Computed values

According to spin-polarised G0W0 from r²SCAN (with PBEsol+U's spin-orbit coupling added), MnO$_{7}$Se$_{2}$ in No. 147 (start: r²SCAN) has a G0W0 quasiparticle band gap including spin-orbit coupling (r2SCAN starting point) of 3.09 eV, a conduction band edge spin splitting (r2SCAN+G0W0 with SOC) of 0.00 eV and an energy of the lowest unoccupied d level above the conduction band minimum (G0W0 on r2SCAN, with SOC) of 0.00 eV.
According to spin-polarised G0W0 from r²SCAN (with r²SCAN+U's spin-orbit coupling added), BCuF$_{6}$ in No. 12 (start: r²SCAN) has a G0W0 quasiparticle band gap including spin-orbit coupling (r2SCAN starting point) of 3.02 eV, a conduction band edge spin splitting (r2SCAN+G0W0 with SOC) of 0.00 eV and an energy of the lowest unoccupied d level above the conduction band minimum (G0W0 on r2SCAN, with SOC) of 0.00 eV.